With DFT (r2SCAN), we obtain for NiSc2As (#38) a lattice constant a of 3.836 Å, a lattice constant b of 3.705 Å, a lattice constant c of 9.938 Å, a density of 5.256 g/cm³, a mean distance to the nearest neighbour of 2.596 Å and a shortest distance between two atoms of 2.485 Å. Calculations on Rh(Zr) in cubic ZrN (1 in every 16 substituted) with DFT (r2SCAN) yield a lattice constant a of 4.598 Å, a mean distance from the doped site to its 6 nearest neighbours of 2.432 Å and a change in volume per atom of 0.768 %. Calculations on Cr substituting for Mg (site 1 of 2) in beta-MgMoO4 (C2/m) (1 in 4) with DFT (r2SCAN) yield a lattice constant a of 10.30 Å, a lattice constant b of 9.313 Å, a lattice constant c of 7.024 Å, a mean distance from the doped site to its 6 nearest neighbours of 2.084 Å and a change in volume per atom of 0.077 %. Calculations on K(Ba) in MnBaCO3F2 (#176) (1 in every 6 substituted) with DFT (r2SCAN) yield a lattice constant a of 4.921 Å, a lattice constant c of 9.784 Å, a mean distance from the doped site to its 12 nearest neighbours of 2.975 Å and a change in volume per atom of -0.259 %. Calculations on Pb(Zr) in c-Zr3N4 (#220) (1 in every 12 substituted) with DFT (r2SCAN) yield a lattice constant a of 6.827 Å, a mean distance from the doped site to its 8 nearest neighbours of 2.444 Å and a change in volume per atom of 2.227 %. With DFT (r2SCAN), we obtain for Sc4AgZn2Al (R-3m) a lattice constant a of 4.763 Å and a lattice constant c of 23.34 Å. Calculations on W substituting for V (site 1 of 2) in V3Mo5 (P4/mmm) (1 in 12) with DFT (r2SCAN) yield a lattice constant a of 3.092 Å, a lattice constant c of 12.34 Å, a mean distance from the doped site to its 8 nearest neighbours of 2.691 Å and a change in volume per atom of 0.684 %. Calculations on VW3S6Se2 (#44) with r²SCAN+D3(BJ) yield a lattice constant a of 3.203 Å, a lattice constant b of 24.81 Å and a lattice constant c of 5.546 Å.